Computed values

[r2SCAN+rVV10] short-circuited Ru(0001)/Pca2_1-Hf₀.₅Zr₀.₅O₂(111)/Ru(0001) heterostructure, 6 cation planes thick, ordered alloy, hcp Ru strained to fit the film, abrupt single-domain model, polarization counted from cubic fluorite, with W in place of the metal of the electrode's first plane at its top interface (remark: not checked against measurements; such voltages were far off in lab checks, mostly with the wrong sign): internal bias voltage at zero displacement field (top minus bottom electron barrier height) = -0.50 V
[r2SCAN on HSE06 geometries] alpha-quartz silicon(IV) oxide (P3₂21), N-on-O substitution paired with interstitial Li, charge -1, spin 1/2, about C1 symmetry, nucleus: Si with 4 O at 1.60 to 1.62 Å, 3.14 Å from the atom with the most spin (remark: this charge is never the stable one; the isotropic part lacks core polarization): ²⁹Si Fermi contact term = -31.0 MHz, anisotropic part b of the silicon-29 hyperfine interaction (where A∥ = a + 2b) = -1.32 MHz
[PBEsol + Kubo-Greenwood] TiN (Fm-3m), randomly placed Cu atoms on Ti sites, 2.9 per 100 lattice sites, or 6% of the Ti sites, atoms at rest, averaged over directions: residual electrical resistivity = 22.5 micro-ohm cm, ρ_res/c (c = defect concentration) = 7.8 μΩ cm per % of sites
[HISS] 4H-carborundum, B-on-C substitution paired with a Mg-on-Si substitution, hk configuration, Si(h) and C(k) sites, total magnetic moment 1 μ_B for q = 0 and 0 μ_B for q = -1 (remark: one charge is never the lowest (negative U); such values missed their lab check): classical (Franck-Condon) emission energy for radiative electron capture at charge 0 = 2.33 eV, vertical photoionization energy for electron emission from charge state -1 = 3.22 eV, vertical photoluminescence energy for hole capture at charge -1 = 0.46 eV, vertical photoionization energy for hole emission from charge state 0 = 1.35 eV
[G0W0@ωB97X-D3(BJ)//ωB97X-D3(BJ)] gaseous ZnEt(NHtBu), name: (tert-butylamido)(ethyl)zinc: binding energy of occupied level 1, counted from the highest, with levels of like energy grouped = 8.0 eV
[DD-PBE0 on HSE06 geometries] tetragonal strontium titanium trioxide, vanadium-on-Ti substitution, charge -1, spin 1, about C1 symmetry, nucleus: O with 1 Ti at 1.88 Å, 1 V at 1.99 Å and 3 Sr at 2.66 to 2.76 Å, 1.99 Å from the atom with the most spin, mean of 2 alike (remark: some of the distortion may be the host's own): isotropic ¹⁷O hyperfine constant A_iso = 3.31 MHz, axial component of the ¹⁷O hyperfine tensor, (A∥ − A_iso)/2 = -0.89 MHz, ¹⁷O nuclear quadrupole coupling e²Qq/h = -1.09 MHz, atomic spin population (Voronoi partitioning) = 0.007 electrons
[HISS] interstitial H near the interface of orthorhombic HfO2(100) on amorphous SiO2, 0.7 Å into the amorphous SiO2 from interface 1, bonded to 1 O at charge +1, bonded to 1 Si at charge -1, Fermi level at the VBM of orthorhombic HfO2, against H2 molecules (remark: one site in one model; not checked against measurements): formation energy (q = +1) = -4.63 eV, formation energy (q = 0) = 3.38 eV, formation energy (q = -1) = 4.98 eV
[LAK on r2SCAN geometries] a-InGaZnO (In:Ga:Zn = 10:1:1), O atom (bonded to 3 In at 2.13 to 2.15 Å), melt-quench model no. 5, without defects (remark: such values missed their lab check; a learned potential made the glass): ¹⁷O quadrupolar coupling constant C_Q = 4.21 MHz
[DD-PBE0] amorphous indium silicon oxide (In:Si = 5:1 in atomic ratio) with interstitial hydrogen, averaged over sites (remark: a learned potential made the glass; not checked against measurements): level depth E_C − ε(+1/-1) with charge -1 limited to the hydride form = -0.69 eV
[r²SCAN] polar o-ZrO₂ co-doped on the cation sublattice with La (6.25%) and Nb (6.25%), Zr₂₈La₂Nb₂O₆₄ SQS (one configuration), (001) film strained biaxially by 0%, collective polarization reversal, anions crossing the cation planes, Pbcm-mediated (remark: not checked against measurements): polarisation switching barrier = 134.0 meV per formula unit, ΔE between final and initial polarization states, E_final − E_initial, with dopants kept on their original sites = 1.3 meV per formula unit, P_s = ΔP/2 along the c axis = 69.7 μC/cm²
[optB88-vdW//rev-vdW-DF2] reaction Mo(C6H6)2* → Mo(cyclo[CCHCHCHCHCH])(C6H6)* + H* on Mo(321) precovered with 10.8 O per nm², A = 1.67 nm² (remark: the same calculation in rev-vdW-DF2 missed its lab check on clean surfaces' barriers; the clean surface was searched harder than the layer; it binds differently on the clean surface): change in transition-state energy from the clean surface, with both energies relative to the gas = 3.59 eV
[binary-encounter-Bethe (BEB) theory on Hartree-Fock orbitals with an ωB97M-V threshold] gaseous Ga(C5Me5)Me, name: methyl(pentamethylcyclopentadienyl)gallium (remark: this method missed its lab check): peak electron-impact total ionization cross section (TICS) = 30.3 Å²
[RPBE//rev-vdW-DF2] dissociation of adsorbed HCHO to adsorbed HCO and H on Ir(111) with 3.1 preadsorbed acetylacetonate ligands per nm², 1.61 nm² cell, acac: acetylacetonate (remark: not checked against measurements; the layer rearranges into a higher form than its reference, and a lower one may exist; the layer rearranges into a lower form than its reference; the layer has a lower arrangement that the search missed; the search may have missed a lower arrangement of the layer): reaction energy relative to isolated adsorbed species, without coadsorbate interactions = -0.18 eV
[r2SCAN+rVV10] amorphous HfAl2O5, reaction Al-O + H2 → Al-H + H-O of one molecule with one Al-O bond, at one 1.79 Å bond picked as typical, with the attacked Al bonded to 4 O, and the leaving O to 2 Al and 2 Hf at angles of 107°, 109° and 110° to the bond, with the molecule beside it, before it reacts (remark: a learned potential made the glass; other bonds change too): distance of the departing oxygen atom from the attacked aluminum atom = 1.83 Å, Al···H separation of the attacked centre and the guest molecule's attacking atom = 2.00 Å, H–H separation between the attacking and transferring atoms of the molecule = 0.75 Å, distance of the transferred hydrogen atom from the leaving oxygen atom = 2.30 Å
[HSE] ordered Hf₀.₅Zr₀.₅O₂ (Pc), Pt-on-Hf substitution, polar orthorhombic phase, Hf and Zr in alternate (001) planes, charge -3, spin 1/2, about C1 symmetry, nucleus: O with 1 Hf at 1.99 Å, 1 Zr at 2.07 Å and 1 Pt at 2.26 Å, 2.26 Å from the atom with the most spin (remark: this charge is never the stable one): smallest-magnitude principal value of the ¹⁷O hyperfine tensor = -73.3 MHz, principal component of A(¹⁷O) with the second-largest magnitude = -74.1 MHz, principal component of A(¹⁷O) with the largest absolute value = -137 MHz, core-polarization contribution to the ¹⁷O isotropic hyperfine coupling constant = 17.0 MHz
[GGA-PBEsol] single Co adatom on one layer of pseudomorphic Ni on Cu(111) (remark: the added element's arrangement is assumed): minimum adatom–Ni distance at the TS of the lowest-barrier hop = 2.15 Å, height above the topmost atom of the clean surface at the saddle point of the lowest-barrier hop = 1.53 Å, Bader charge at the transition state for the most favourable hop = 0.19 e, absolute Hirshfeld spin moment of the adatom at the saddle point of the easiest hop = 2.19 Bohr magnetons
[r2SCAN+rVV10] Nb_3 supported on non-terminated Si(100) with a p(2×2) buckled-dimer structure, lowest-energy non-flat-lying structure (remark: may include a change of the surface itself; an atom lies within the surface): r_min(Nb-Nb) within the cluster = 2.58 Å, closest contact with a surface Si atom = 2.46 Å, sum of the Bader charges of the cluster atoms = 1.93 e, cluster-projected net spin moment, Hirshfeld scheme = 0.3 Bohr magnetons, cluster–support adhesion energy, E_adh (gas-phase cluster fixed in the adsorbed geometry as reference, positive for binding) = 10.71 eV
[rev-vdW-DF2//r2SCAN+rVV10] (101̄0) face of AlN with one F adsorbed on each topmost Al site and one H on each topmost N site, etch step *NH + HI(g) → I (on 1 Al) + *NH-H (HI splitting its H-I bond), in-plane cell area of 0.93 nm² (remark: not checked against measurements): energy of adsorption before reaction (negative = favourable) = -0.38 eV, reaction energy ΔE_r (product relative to isolated reactants) = 1.87 eV
[HSE06 + one-dimensional multiphonon theory] cubic Y2O3 (Ia-3), Sb on Y's site, on the Y site with 6 O neighbours at a mean 2.28 Å, net spin 0 μB at charge 0 and 1 μB at charge -1, in a metastable form at charge 0 (remark: one charge is never the lowest (negative U); the carrier changes its orbital on the way; one vibration describes it poorly; from an extrapolated curve; such values missed their lab check badly, and real capture can be far faster): σ_n (direct multiphonon, 300 K, q = 0) = 8.2e-17 cm², σ_n (direct multiphonon, 150 K, q = 0) = 5.3e-18 cm², σ_n (direct multiphonon, 450 K, q = 0) = 2.5e-16 cm², nonradiative electron capture coefficient at room temperature, direct multiphonon emission, for a center initially in charge state 0 = 1.3e-09 cm³/s, thermal activation energy of σ_n near 300 K, electron capture at q = 0 = 0.08 eV
[LAK on r2SCAN geometries] amorphous ternary oxide containing gallium and zinc in a mole ratio of 2 to 1, O atom (bonded to 3 Ga at 1.81 to 1.95 Å), melt-quench model no. 3, without defects (remark: such values missed their lab check; a learned potential made the glass): ¹⁷O quadrupolar coupling constant C_Q = 3.63 MHz
[r2SCAN on HSE06 geometries] MgO (Fm-3m), N on O's site next to a vacancy of O, charge 0, spin 1/2, about C2v symmetry, nucleus: Mg with 1 N at 2.04 Å and 4 O at 2.04 to 2.13 Å, 3.14 Å from the atom with the most spin, mean of 2 alike (remark: the isotropic part lacks core polarization): ²⁵Mg Fermi contact term a_iso = -1.68 MHz, anisotropic ²⁵Mg hyperfine coupling constant b (A∥ = a + 2b) = -1.07 MHz
[r2SCAN+rVV10] MeOH adsorbed on bare amorphous HfO2, coverage 0.84 per nm², reacted: split into CH3O (on Hf) and H (on O), 1 O-H bond opened (remark: not checked against measurements; one small patch, and a learned potential made the glass; other products may be lower): reactive adsorption energy from the gas (negative if exothermic) = -2.34 eV
[PBE0-D3(BJ)/SMD//B3LYP-D4 with no outer waters] aqueous conversion of [Ce(C2H5NO2)2(OH)2(H2O)4]²⁺ (dodecahedral, singlet, ligand bound by 2 carboxyl O, protonated at amine N ×2) to [CeO(C2H5NO2)2(H2O)3]²⁺ (octahedral, singlet, ligand bound by 2 carboxyl O, protonated at amine N ×2), balanced by liquid water; ligand, in any protonation state: glycinate (remark: not checked against measurements): standard-state Gibbs free energy change (25 °C) = -4.0 kJ mol⁻¹
[B3LYP-D4/C-PCM] TS1 of the acid hydrolysis, with H₃O⁺ in aqueous solution, of the In-Sb bond linking InCl₂(H₂O) and SbH₂ in an InSb cluster model, 3 further explicit waters, etchant at 1 mol/L, hydrolysis; at this point: 2 H transfers: imaginary-mode frequency ν_i (magnitude) = 696 cm^-1
[r²SCAN] Mo3Si (Pm-3n), Cr3Si-type structure, in shear on (001) along [010], other stresses relaxed: G (small strain) = 119 GPa
[DD-PBE0 on HSE06 geometries] wurtzite gallium mononitride, Mn-on-Ga substitution paired with a P-on-N substitution, charge +1, spin 3/2, about Cs symmetry, nucleus: Ga with 4 N at 1.93 to 1.98 Å, 3.28 Å from the atom with the most spin, mean of 2 alike: nuclear quadrupole coupling constant (NQCC) of gallium-69 = 10.4 MHz, atomic spin population (Voronoi partitioning) = 0.011 electrons
[harmonic transition-state theory on r2SCAN+rVV10//rev-vdW-DF2] surface reaction HCOOH_ads → COOH_ads + H_ads on Ru(0001) with 5.9 × 10¹⁴ cm⁻² of preadsorbed CH₃, A = 1.02 nm² (remark: the same calculation in rev-vdW-DF2 missed its lab check on clean surfaces' barriers): log10 of the forward rate coefficient in s⁻¹ at 200 °C = 10.5, log10 of the forward rate coefficient in s⁻¹ at 300 °C = 10.8, log10 of the forward rate coefficient in s⁻¹ at 400 °C = 11.1, log10 of the reverse rate constant in s⁻¹ at 300 °C, per site at unit coverages = 2.7
[RPBE on r2SCAN geometries] Cu-site Na in amorphous Cu₅₀Zr₅₀, averaged over sites (remark: not checked against measurements; a learned potential made the glass): formation energy of the substitutional atom, bulk Na and Cu references = 2.43 eV
[r2SCAN on r2SCAN+rVV10 geometries] fluorinated wurtzite ZnO(101̄0) (F coverage 11.9 nm⁻²), reacted InMe3 (split into C2H6In (on F and O) and CH3 (on Zn)), adsorbate coverage of 0.75 per nm² (remark: the surface is metastable, as it has a lower form; other products may be lower): adsorption-induced vacuum level shift ΔE_vac (relative to the surface without adsorbate) = -0.89 eV
[r²SCAN] N at the Σ13 (510)[001] symmetric tilt grain boundary in bcc W, most stable interstitial site, one solute atom per 0.77 nm² (remark: this method missed its lab check): impurity segregation energy, bulk W interstitial site as zero (negative = exothermic segregation) = -2.71 eV
[B3LYP-D4/C-PCM] the intermediate in the aqueous oxidation of the Ge-Ge bond of GeH2(OH)-GeH3 (a cluster model of germanium) by ClO⁻, 3 further explicit waters, etchant at 1 mol/L, multistep oxidation; at this point: adduct: length of the Ge–Ge bond to the leaving group = 2.443 Å
[LAK on r2SCAN geometries] amorphous ternary oxide containing gallium and zinc in a mole ratio of 1 to 2, O atom (bonded to 4 Zn; 3.58 Å from the defect) at an O vacancy with one H 2.6 Å away (charge -1; as H on metal; the missing O was bonded to 4 Zn; the metals nearest to the vacant site are Zn at 1.5 Å, Zn at 1.6 Å, Zn at 1.8 Å, Zn at 2.1 Å and Zn at 3.5 Å) (remark: such values missed their lab check; a learned potential made the glass; metals trap two of the electrons, and in HSE06 such forms are almost never as stable as charge +1): ¹⁷O quadrupolar coupling constant C_Q = 2.72 MHz